Computed values

## MnFeAl in No. 107
PBEsol results
net magnetic moment μ: 0.1 μ_B/atom

## NbWMoSe6 in P3m1, on the lattice of NbWMoS6
r2SCAN+rVV10 results
N(E) within ~0.2 eV of E_F: 0.292 states/eV per atom
VRH shear modulus G: 59.47 GPa
Young's modulus (Voigt–Reuss–Hill average): 150.2 GPa
c11: 254.3 GPa
c12: 78.33 GPa
c13: 51.31 GPa

## AuRh7 in No. 225
PBEsol results
bulk modulus B_0: 276 GPa

## FePb2C6As6 in No. 162
HSE06 results
calculated band gap E_g: 0.0 eV